First-principles data

| formula | case | functional | remark | result |
|---|---|---|---|---|
| Ni(PF3)4 adsorbed on Si-terminated NiSi2(111) | - | rev-vdW-DF2 | this method missed its lab check | adsorption energy (negative if bound) -0.49 eV; formation energy (against Ni(s), HF(g), PH3(g) and H2(g)) -8.00 eV |
| SiCl4 on 1 ML H-capped Si(110) (one H atop each top Si) | molecularly adsorbed at 0.80 per nm² | RPBE-D3//r²SCAN+rVV10 | not checked against measurements | adsorption energy (negative if bound) -0.30 eV |
| CdMe2 adsorbed on α-cristobalite SiO2(101) with 4.9 single silanols per nm² | molecularly adsorbed at 0.61 per nm² | rev-vdW-DF2//r²SCAN+rVV10 | the same calculation in r2SCAN+rVV10 missed its lab check | adsorption energy (negative if bound) -0.39 eV |
| PH3 adsorbed on bare cubic TaN(100), distorted | coverage 0.65 per nm², intact | vdW-DF2 | the same calculation in r2SCAN+rVV10 missed its lab check; the thin slab distorts; the surface is metastable, as it has a lower form | adsorption energy (negative if bound) -0.71 eV |
| Si-terminated MoSi2(10-11) slab (hexagonal bulk structure) with SiF2I2 adsorbed | - | r²SCAN+rVV10//rev-vdW-DF2 | the same calculation in rev-vdW-DF2 missed its lab check | adsorption energy (negative if bound) -0.57 eV; formation energy (against HF(g), SiH4(g), HI(g) and H2(g)) -4.55 eV |
| SiF4 on clean AlN(10-10) | molecularly adsorbed at 1.08 per nm² | rev-vdW-DF2//r²SCAN+rVV10 | not checked against measurements; at best metastable, as a reacted form is lower in r2SCAN+rVV10 | adsorption energy (negative if bound) -0.54 eV |
| EtSH adsorbed on bare Ge(100), with buckled dimers (p(2×2)) | molecularly adsorbed at 0.78 per nm² | RPA@PBEsol//r²SCAN+rVV10 | this method missed its lab check | adsorption energy (negative if bound) -0.95 eV |
| adsorbed WCl5 on hydroxylated alpha-Al2O3(0001), 15.3 bridging OH/nm² | molecularly adsorbed at 0.73 per nm² | rev-vdW-DF2//r²SCAN+rVV10 | not checked against measurements; at best metastable, as a reacted form is lower in r2SCAN+rVV10; a bond of the surface opens | adsorption energy (negative if bound) -1.13 eV |